PBEsol run on H diffusion along the Σ7 (0001) twist grain boundary in hcp Ru (remark: the same calculation in r2SCAN missed its lab check) finished: energy change on segregation from the lowest-energy site in bulk Ru (negative if energetically favourable) = -0.23 eV
RPBE run on interfacial diffusion of Al at the Ru(0001)/TiN(111) coincidence interface with N-terminated TiN, matched at 16:13 surface cells, rotated by 13.9°, TiN strained by 0.3% and 0.3% (remark: the same calculation in r2SCAN missed its lab check; an idealized interface) finished: energy change on segregation from the lowest-energy site in bulk Ru (negative if energetically favourable) = -0.83 eV